monoclinic RhInNa$_2$O$_4$ (No. 10), Na-site Pb (site 1 of 2), substitution level 1/8 by MACE-MPA-0+D3(BJ) (machine-learned potential) → substitution energy 2.72 eV
trigonal TaGe$_2$ (No. 153), Ge-site Pb, substitution level 1/18 by r2SCAN → substitution energy 1.89 eV
trigonal ZrHf$_3$S$_7$Te (No. 156), Zr-site Y, substitution level 1/4 by r2SCAN-L (remark: doubtful: it includes the strain energy of another functional's geometry) → substitution energy -0.33 eV
monoclinic HgSn$_2$Se$_3$ (No. 15), Se-site As (4-fold site), substitution level 1/12 by WC (remark: doubtful: it includes the strain energy of another functional's geometry) → substitution energy 0.99 eV
orthorhombic Fe$_2$ScCP (No. 63), Sc-site Zr, substitution level 1/6 by HSE06 (remark: doubtful: it includes the strain energy of another functional's geometry) → substitution energy -0.13 eV
orthorhombic HfScLuO$_5$ (No. 36), O-site N (site 2 of 5), substitution level 1/20 by HSE06 → substitution energy 5.78 eV
orthorhombic Ag$_2$Au (No. 71), Au-site Cu, substitution level 1/9 by PBEsol → substitution energy 0.45 eV
tetragonal Al$_2$Co$_2$Ir$_2$MnHf (No. 115), Al-site Hg (8-fold site), substitution level 1/8 by vdW-DF-C09 (remark: doubtful: it includes the strain energy of another functional's geometry) → substitution energy 2.24 eV
rhombohedral AlZnPS (No. 160), Zn-site B, substitution level 1/16 by MS0 (remark: doubtful: it includes the strain energy of another functional's geometry) → substitution energy 3.65 eV
monoclinic BaBOF$_3$ (No. 14), F-site Cl (site 1 of 3), substitution level 1/24 by OFR2 (remark: doubtful: it includes the strain energy of another functional's geometry) → substitution energy 2.83 eV
Cu2ZnSnS4 (I-42m), Lu substituting for Sn, 1 in 4 by optB88-vdW (remark: doubtful: it includes the strain energy of another functional's geometry) → substitution energy -3.20 eV
Zr4CoNi3 (Pmm2), W substituting for Zr (next to 4 Co and 3 Ni), 1 in 16 by r2SCAN+SOC (remark: doubtful: it includes the strain energy of another functional's geometry) → substitution energy 1.21 eV
monoclinic In$_2$B$_5$N$_7$ (No. 8), B-site Ga (site 4 of 5), substitution level 1/15 by TM (remark: doubtful: it includes the strain energy of another functional's geometry) → substitution energy 1.27 eV
tetragonal PdIrHf$_4$ (No. 124), Pd-site Ni, substitution level 1/4 by TM (remark: doubtful: it includes the strain energy of another functional's geometry) → substitution energy 0.45 eV
Pb2SSe (Pm), Br substituting for S (site 2 of 3), 1 in 6 by PBEsol (remark: doubtful) → substitution energy -0.14 eV
tetragonal NiLaN (No. 131), N-site P, substitution level 1/8 by r2SCAN+rVV10 → substitution energy 1.25 eV
SnTiZrS$_6$, S-site Sb (site 1 of 2) in a sheet, substitution level 1/24 by TM (remark: doubtful: it includes the strain energy of another functional's geometry) → substitution energy 2.05 eV
cubic CuSbF$_6$ (No. 225), Sb-site Bi, substitution level 1/4 by PBEsol → substitution energy -0.39 eV
monoclinic Pd$_3$Pt$_4$Ir (No. 12), Pd-site Au (next to 4 Pd and 8 Pt), substitution level 1/12 by PBEsol → substitution energy 0.22 eV
CaCuO2 (P4/mmm), Zr substituting for Ca, 1 in 8 by vdW-DF-cx (remark: doubtful: it includes the strain energy of another functional's geometry) → substitution energy -1.90 eV
monoclinic CuMgCa (No. 14), Mg-site Li, substitution level 1/8 by r2SCAN → substitution energy 0.21 eV
cubic RuCaBa$_2$O$_6$ (No. 225), Ca-site Cd, substitution level 1/4 by PET-OMat-S (machine-learned potential) (remark: not the ground state) → substitution energy 4.47 eV
triclinic Cd$_2$BeMgTe$_4$ (No. 1), Te-site P (site 1 of 4), substitution level 1/16 by r2SCAN+D3(BJ) → substitution energy 1.63 eV
tetragonal MoBi$_2$O$_6$ (No. 136), Mo-site Nb, substitution level 1/4 by HSE06 (remark: doubtful: it includes the strain energy of another functional's geometry) → substitution energy -1.75 eV